{"formula": "IrPdCaO6", "sg": "P-31c", "xc": "r2SCAN + SOC", "magnetic anisotropy constant [MJ/m³]": 23.9, "magnetic anisotropy energy [meV per magnetic atom]": 17}
{"formula": "SnFe8Zr3", "sg": "R3m", "xc": "r2SCAN + SOC", "magnetic anisotropy constant [MJ/m³]": -0.32, "magnetic anisotropy energy [meV per magnetic atom]": -0.045}
{"formula": "Ru3CrP2", "sg": "Pmc21", "xc": "r2SCAN + SOC", "magnetic anisotropy constant [MJ/m³]": 0.40, "magnetic anisotropy energy [meV per magnetic atom]": 0.20}
{"formula": "PtFe2Zr6", "sg": "Immm", "xc": "r2SCAN + SOC", "magnetic anisotropy constant [MJ/m³]": 0.084, "magnetic anisotropy energy [meV per magnetic atom]": 0.091}
{"formula": "ThMn12-type Co12Y", "xc": "r2SCAN + SOC", "magnetic anisotropy constant [MJ/m³]": 0.15, "magnetic anisotropy energy [meV per magnetic atom]": 0.013, "magnetic anisotropy field [T]": 0.25, "magnetic hardness parameter": 0.28, "bound on the energy product [kJ/m³]": 260}
{"formula": "Cs2EuI4", "sg": "I4/mmm", "xc": "r2SCAN + SOC", "magnetic anisotropy constant [MJ/m³]": 0.087, "magnetic anisotropy energy [meV per magnetic atom]": 0.20}
{"formula": "SnCoMg4", "sg": "Immm", "xc": "r2SCAN + SOC", "magnetic anisotropy constant [MJ/m³]": 0.0010, "magnetic anisotropy energy [meV per magnetic atom]": 0.0008}
{"formula": "Fe7Ge4", "sg": "Cmcm", "xc": "r2SCAN + SOC", "magnetic anisotropy constant [MJ/m³]": 0.34, "magnetic anisotropy energy [meV per magnetic atom]": 0.043, "magnetic anisotropy field [T]": 0.84, "magnetic hardness parameter": 0.64, "bound on the energy product [kJ/m³]": 211}
{"formula": "Co5Mn2SiB2", "sg": "P4/mbm", "xc": "r2SCAN + SOC", "magnetic anisotropy constant [MJ/m³]": 0.66, "magnetic anisotropy energy [meV per magnetic atom]": 0.058, "magnetic anisotropy field [T]": 1.5, "magnetic hardness parameter": 0.80, "bound on the energy product [kJ/m³]": 259}
{"formula": "Sn6Fe6Sc", "sg": "P6/mmm", "xc": "r2SCAN + SOC", "magnetic anisotropy constant [MJ/m³]": -1.40, "magnetic anisotropy energy [meV per magnetic atom]": -0.32}
{"formula": "IrV2Ge", "sg": "P21/m", "xc": "r2SCAN + SOC", "magnetic anisotropy constant [MJ/m³]": 1.65, "magnetic anisotropy energy [meV per magnetic atom]": 0.28}
{"formula": "Al5InTi6", "sg": "Immm", "xc": "r2SCAN + SOC", "magnetic anisotropy constant [MJ/m³]": 0.0041, "magnetic anisotropy energy [meV per magnetic atom]": 0.0008}
{"formula": "NiCoLaAs2", "sg": "P4/nmm", "xc": "r2SCAN + SOC", "magnetic anisotropy constant [MJ/m³]": -0.49, "magnetic anisotropy energy [meV per magnetic atom]": -0.26}
{"formula": "ScV2Ni9", "sg": "P4/mmm", "xc": "r2SCAN + SOC", "magnetic anisotropy constant [MJ/m³]": -0.081, "magnetic anisotropy energy [meV per magnetic atom]": -0.035}
{"formula": "Al4Fe2Sc", "sg": "I4/mmm", "xc": "r2SCAN + SOC", "magnetic anisotropy constant [MJ/m³]": 0.083, "magnetic anisotropy energy [meV per magnetic atom]": 0.027}
{"formula": "MnScP", "sg": "P-62m", "xc": "r2SCAN + SOC", "magnetic anisotropy constant [MJ/m³]": 0.013, "magnetic anisotropy energy [meV per magnetic atom]": 0.0039, "magnetic anisotropy field [T]": 0.046, "magnetic hardness parameter": 0.18, "bound on the energy product [kJ/m³]": 25}